Within r2SCAN with HSE06 band edges, Y_{i} in SrY2O4 (space group Cmcm) (in the growth that favours it most) (remark: further charges may be stable) is found to have a midgap formation energy of 0.39 eV.

Within HSE06, the (0001) facet of ordered Cs1.5Na0.5MoO4 (space group P-3m1) (half a plane of Cs termination above O, from the bulk band edges) is found to have a valence band maximum below the vacuum level of 7.45 eV.

V_{Sb} in AlSnSbO6 (space group P-31c) was studied in r2SCAN with HSE06 band edges (remark: further charges may be stable), where its ε(+2/+3) − E_v equals 0.64 eV, its E_c − ε(+2/+3) equals 2.92 eV, its ε(+1/+2) − E_v equals 1.31 eV, its E_c − ε(+1/+2) equals 2.25 eV, its ε(0/+1) − E_v equals 1.82 eV and its E_c − ε(0/+1) equals 1.74 eV.

The (311) facet of LiZnN (space group F-43m) (half a plane of Li termination above Zn) was studied in r2SCAN, where its work function equals 3.63 eV.

Within r2SCAN, the (01-11) facet of Ba3CaRu2O9 (space group P-3m1) (CaRu2O6 termination above O, from the bulk band edges) is found to have an electron affinity of 3.89 eV.

H_{i} in alpha-NdB3O6 was studied in DD-RSH-CAM (remark: 4f levels left out), where its ε(−1/+1) − E_v equals 5.22 eV and its E_c − ε(−1/+1) equals 4.36 eV.

V_{Sb} in La3SbO3 (space group C2/m) was studied in r2SCAN with HSE06 band edges, where its 0–0 transition energy for electron capture starting from charge state +2 equals 0.87 eV, its Franck–Condon shift for electron capture at charge +2 equals 0.25 eV, its mean phonon energy of the q → q − 1 electron-capture transition with q = +2 equals 35 meV, its lower bound on the Huang–Rhys factor S for electron capture in charge state +2 equals 7.0, its classical activation energy for non-radiative electron capture by a centre of charge +2 equals 0.38 eV and its luminescence peak if a centre of charge +2 captures an electron radiatively equals 0.62 eV.

The (11-21) facet of Ca6Sn2Ge (space group P-62m) (2 Sn termination above 2 Ca) was studied in r2SCAN, where its work function equals 3.79 eV.

The (010) surface of Cu2ZnGeSe2S2 (space group Fmm2) (ending in Cu2Se2 over ZnGeS2, from the bulk band edges) was studied in HSE06, where its electron affinity equals 4.72 eV.

Within r2SCAN, V_{F}^{0} in fluorite CaF2 (F-rich) is found to have an unrelaxed defect formation energy of 7.04 eV and a Δμ_tot of 1 μB.

The (110) facet of Ca2ZnCrN4 (space group Pmn2_1) (Zn termination above N, from the bulk band edges) was studied in HSE06, where its valence band maximum below the vacuum level equals 4.01 eV.

Within r2SCAN, the (10-10) facet of hexagonal BaVSe3 (space group P6_3/mmc) (BaSe termination above 2 Se) is found to have an atom-projected moment m of the V atoms closest to the surface of 1.45 μB.

Electron self-trapping in KSrCoH6 (space group F-43m) was studied in r2SCAN (remark: no self-trapped carrier was found), where its energy gain upon self-trapping equals 0.00 eV.

Within r2SCAN+rVV10, Sb8Te3 (space group R-3m) is found to have a distance between nearest antimony atoms of 2.91 angstrom and a shortest Sb–Te distance of 3.01 angstrom.

Within r2SCAN with HSE06 band edges, Si_{B} in Al3BC3 (space group P6_3cm) (site 4b at 1/3 2/3 0.26) (remark: further charges may be stable) is found to have a 0–0 transition energy for electron capture starting from charge state +1 of 1.40 eV, a Franck–Condon shift for electron capture at charge +1 of 1.08 eV, a mean phonon energy of the q → q − 1 electron-capture transition with q = +1 of 45 meV, a lower bound on the Huang–Rhys factor S for electron capture in charge state +1 of 23.7 and a classical activation energy for non-radiative electron capture by a centre of charge +1 of 0.02 eV.

The (0001) surface of Zn4Ta2O9 (space group P-3c1) (ending in Zn over 3 O) was studied in r2SCAN, where its displacement of surface zinc atoms away from the middle of the slab equals -0.74 angstrom.

Within r2SCAN, the (010) surface of Er2Si2O7 (space group C2/m) (ending in Er over 2 O, from the bulk band edges) (remark: 4f levels left out) is found to have an electron affinity of 0.26 eV.

The (0001) facet of Ag6VF12 (space group R-3) (3 F termination above 3 F and 3 Ag) was studied in r2SCAN, where its isotropic surface stress f (tensile positive) equals 0.5 N/m.

Within r2SCAN on a learned potential's paths, vacancy-mediated sulfur self-diffusion in NbPS (space group Immm) (path: the easiest) is found to have a migration energy barrier of 1.52 eV.

Within r2SCAN, the (10-10) facet of BaMg6Ag4 (space group P-6m2) (half a plane of Ba termination above Mg) is found to have a work function of 2.96 eV.

TiVS4 (space group C2/m) was studied in r2SCAN+rVV10, where its energy of exfoliation equals 22.7 meV/Å^2, its energy of exfoliation equals 73 meV per atom, its exfoliation energy relative to a lower-energy bulk stacking equals 22.9 meV/Å^2, its monolayer density of states at the Fermi level equals 0.28 per eV per atom and its band overlap energy of an isolated layer equals 0.63 eV.

Within r2SCAN with HSE06 band edges, Fe_{Sc} in CaSc2O4 (space group Cmcm) (in the growth that favours it most) (remark: further charges may be stable) is found to have a midgap formation energy of 0.44 eV.

Within r2SCAN with HSE06 band edges, H_{i} in WN2 (space group Fd-3m) is found to have an ε(0/+1) − E_v of 1.37 eV and an E_c − ε(0/+1) of 0.00 eV.

Within HSE06, Ba on Ca's site in Ba3Ca2Si2N6 (space group C2/c) is found to have an ε(−1/0) − E_v of 2.57 eV and an E_c − ε(−1/0) of 0.07 eV.